DFT results

compound, symmetry, system, method, remark, emission width at 300 K (hole capture at charge +1) [eV]
Ca2Zr3O8, C2/m, interstitial Ca, r2SCAN with HSE06 band edges, further charges may be stable, 0.67